Computed values

Task: estimate the HSE06 result for In₂TeSe [P6̄m2] (+1.5% biaxial strain in the (0001) plane).
Answer: computed band gap 0.43 eV

Task: estimate the r2SCAN result for a sheet of NbS₂ (+1% biaxial strain in its plane).
Answer: computed band gap 0.00 eV